| Crystal | Symmetry | Functional | Result |
|---|---|---|---|
| monoclinic Al1 Co1 Ir2 Y2 | C2/m, No. 12 | MACE-MPA-0 (machine-learned potential) | shear modulus (Hill average) 46.95 GPa; Young's modulus (Hill average) 126.4 GPa; highest zone-centre vibration of the computed cell 312.9 cm⁻¹; energy of mixing from Y2AlCo3 and Y2AlIr3 in the R-3m structure -39.51 meV/atom; Poisson's ratio (Hill average) 0.346; longitudinal speed of sound in a polycrystal 4.419 km/s |
| SrPd2Sb | Pnma | PET-MAD-S 1.6 (machine-learned potential) | shear modulus (Hill average) 26.24 GPa; Young's modulus (Hill average) 71.17 GPa; Poisson's ratio (Hill average) 0.356; longitudinal speed of sound in a polycrystal 3.880 km/s; transverse speed of sound in a polycrystal 1.835 km/s; elastic Debye temperature 217.8 K |
| orthorhombic Au1 Cu4 Pd2 Sn1 | Amm2, No. 38 | PET-MAD-S 1.6 (machine-learned potential) | shear modulus (Hill average) 38.21 GPa; Young's modulus (Hill average) 104.5 GPa; highest zone-centre vibration of the computed cell 210.7 cm⁻¹; energy of mixing from Cu6AuSn and Pd6AuSn in the P-6m2 structure -55.01 meV/atom; Poisson's ratio (Hill average) 0.367; longitudinal speed of sound in a polycrystal 4.004 km/s |
| ScIrO4 | P21/c | SevenNet-0 (machine-learned potential) | shear modulus (Hill average) 50.94 GPa; Young's modulus (Hill average) 137.2 GPa; Poisson's ratio (Hill average) 0.347; longitudinal speed of sound in a polycrystal 5.476 km/s; transverse speed of sound in a polycrystal 2.654 km/s; elastic Debye temperature 393.1 K |
| monoclinic S2 Sb1 Sc4 Te1 | P2/m, No. 10 | PET-MAD-S 1.6 (machine-learned potential) | shear modulus (Hill average) 47.41 GPa; Young's modulus (Hill average) 118.7 GPa; highest zone-centre vibration of the computed cell 329.5 cm⁻¹; Poisson's ratio (Hill average) 0.251; longitudinal speed of sound in a polycrystal 5.432 km/s; transverse speed of sound in a polycrystal 3.130 km/s |
| Nb2WMo3 | Cmmm | PET-OMAD-S (machine-learned potential) | shear modulus (Hill average) 80.03 GPa; Young's modulus (Hill average) 214.8 GPa; Poisson's ratio (Hill average) 0.342; longitudinal speed of sound in a polycrystal 5.421 km/s; transverse speed of sound in a polycrystal 2.654 km/s; elastic Debye temperature 352.1 K |
| tetragonal Fe4 Mn3 | I4/mmm, No. 139 | PET-OMat-S (machine-learned potential) | shear modulus (Hill average) 77.74 GPa; Young's modulus (Hill average) 203.6 GPa; elastic constant C11 240.5 GPa; elastic constant C12 151.4 GPa; elastic constant C13 148.6 GPa; elastic constant C33 223.9 GPa |
| In3GaNAs3 | Cm | PET-OMat-S (machine-learned potential) | shear modulus (Hill average) 28.43 GPa; Young's modulus (Hill average) 73.34 GPa; Poisson's ratio (Hill average) 0.290; Vickers hardness (empirical estimate) 4.293 GPa; longitudinal speed of sound in a polycrystal 4.152 km/s; transverse speed of sound in a polycrystal 2.260 km/s |
| tetragonal Mg1 Ni1 Pt2 | I4/mmm, No. 139 | SevenNet-l3i5 (machine-learned potential) | shear modulus (Hill average) 57.10 GPa; Young's modulus (Hill average) 154.3 GPa; elastic constant C11 226.8 GPa; elastic constant C12 132.0 GPa; elastic constant C13 157.5 GPa; elastic constant C33 211.6 GPa |
| Y2Cu8Al3Ga | P-4m2 | SevenNet-l3i5 (machine-learned potential) | shear modulus (Hill average) 34.75 GPa; Young's modulus (Hill average) 94.36 GPa; highest zone-centre vibration of the computed cell 466.1 cm⁻¹; energy of mixing from YCu4Al2 and YCu4Ga2 in the I4/mmm structure -5.015 meV/atom; Poisson's ratio (Hill average) 0.358; longitudinal speed of sound in a polycrystal 4.878 km/s |
| orthorhombic Cd1 Se1 Te4 Zn4 | Imm2, No. 44 | PET-OMat-S (machine-learned potential) | shear modulus (Hill average) 19.99 GPa; Young's modulus (Hill average) 51.85 GPa; Poisson's ratio (Hill average) 0.297; longitudinal speed of sound in a polycrystal 3.575 km/s; transverse speed of sound in a polycrystal 1.922 km/s; elastic Debye temperature 206.6 K |
| rhombohedral Ba2 Rh2 Zn1 | R-3m, No. 166 | MACE-MPA-0 (machine-learned potential) | shear modulus (Hill average) 10.65 GPa; Young's modulus (Hill average) 27.65 GPa; elastic constant C11 86.12 GPa; elastic constant C12 31.98 GPa; elastic constant C13 -0.72 GPa; elastic constant C33 24.61 GPa |